Na6SnWO8 (P2) | optB88-vdW (remark: doubtful) | effective mass of electrons: 1.10 m_0